Simulation summary

CCCHCO* → CHCC* + CO* on Ru(10-11) / harmonic transition-state theory on rev-vdW-DF2 (remark: this method missed its lab check on barriers) / log₁₀ of the forward rate constant k<sub>f</sub> (s⁻¹) at 200 °C: 8.4 / log₁₀ of the forward rate constant k<sub>f</sub> (s⁻¹) at 300 °C: 9.4 / log₁₀ of the forward rate constant k<sub>f</sub> (s⁻¹) at 400 °C: 10.1 / log10(k<sub>rev</sub>/s⁻¹) at 300 °C, per site at unit coverages: 0.8
CH<sub>2</sub>CH(CH<sub>2</sub>)O* → CH<sub>2</sub>CHCH<sub>2</sub>* + O* on Mo(111) / harmonic transition-state theory on RPBE//rev-vdW-DF2 / log₁₀ of the forward rate constant k<sub>f</sub> (s⁻¹) at 200 °C: 9.7 / log₁₀ of the forward rate constant k<sub>f</sub> (s⁻¹) at 300 °C: 10.4 / log₁₀ of the forward rate constant k<sub>f</sub> (s⁻¹) at 400 °C: 10.9 / log10(k<sub>rev</sub>/s⁻¹) at 300 °C, per site at unit coverages: 0.2